Computed values

Task: estimate the r2SCAN+rVV10 result for rhombohedral ordered MgSe0.5S0.5(10-14) (R-3m).
Answer: ionization energy 5.33 eV

Task: estimate the HSE06 hybrid DFT result for rhombohedral In2Cd2Se5 (R3m).
Answer: computed band gap 0.00 eV

Task: estimate the r2SCAN+rVV10 result for HfTiO4 (P21212).
Answer: volume 11.2 Å³/atom

Task: estimate the r2SCAN meta-GGA result for tetragonal Sr4As2O (I4/mmm).
Answer: net magnetic moment 0.00 μB/atom

Task: estimate the r2SCAN meta-GGA result for cubic V3Zr3C (Fd-3m).
Answer: bulk modulus 110 GPa

Task: estimate the r2SCAN meta-GGA result for tetragonal AlOs3Si2 (P4/mmm).
Answer: bulk modulus 295 GPa

Q: What does the study of adsorption in HSE06 (starting from r2SCAN's structures) give for cubic Zr3ScN4(100) (Pm-3m) (remark: on one of two sides that nearly tie)?
A: The adsorption energy of CO by HSE06 is -0.854 eV.

Task: estimate the r2SCAN meta-GGA result for monoclinic Lu15LaO16Se8(010) (Cm).
Answer: surface energy 1.04 J/m2

Q: What does r2SCAN meta-GGA give for orthorhombic Au3Mg2Ba(120) (Cmcm)?
A: The surface energy is 0.71 J/m2.

Task: estimate the r2SCAN meta-GGA result for the (105) surface of Pd3Al2 (I4/mmm).
Answer: surface energy 1.55 J/m2

Task: estimate the the study of doping limits (r2SCAN, against HSE06's band edges) result for triclinic Pb2K6O5 (P-1).
Answer: n-type doping limit below the conduction-band bottom 0.26 eV

Q: What does the study of a defect (r2SCAN+rVV10, against HSE06's band edges) give for a Cr dopant on a Bi site in trigonal Bi4As2Se3 (P-3m1)?
A: The defect's formation energy in mid-gap, under the growth that favours it is 0.85 eV and the defect's formation energy in mid-gap on its cheapest site, under the growth that favours it is 0.85 eV.

Task: estimate the r2SCAN+D4 result for trigonal Bi2SbSe3 (P-3m1).
Answer: density 7.20 g/cm³, energy above competing phases 5 meV/atom and states at Fermi level 0.04 per eV per atom

Task: estimate the r2SCAN meta-GGA result for tetragonal GaCoNdH(102) (P4/nmm).
Answer: surface energy 1.18 J/m2

Q: What does r2SCAN meta-GGA give for tetragonal Ti5Se4 (I4/m) (no spin)?
A: The density is 5.63 g/cm³, the cohesive energy is 4.90 eV/atom and the states at Fermi level is 0.744 per eV per atom.

Q: What does HSE06 hybrid DFT give for hexagonal TlDy2N (P63/mmc) (remark: 4f levels left out)?
A: The computed band gap is 0.00 eV.